{"formula": "Se substituting for Cu at the Σ5 (210)[001] symmetric tilt grain boundary in fcc Cu", "case": "one Se atom per 0.14 nm² of boundary, pulled along its normal at 0 K with the lateral lattice held, 30-site bicrystal 3.6 Å across at its narrowest with boundaries 12 Å apart, strain counted from the clean bicrystal's length, tension positive", "xc": "DFT-r2SCAN", "remark": "a rearranged structure's, as it has already given way in part", "axial stress at an applied strain of 12% [GPa]": 6.9, "axial stress at an applied strain of 15% [GPa]": 9.8, "axial stress at an applied strain of 18% [GPa]": 12.0, "axial stress at an applied strain of 21% [GPa]": 14.0, "axial stress at an applied strain of 21.75% [GPa]": 14.5}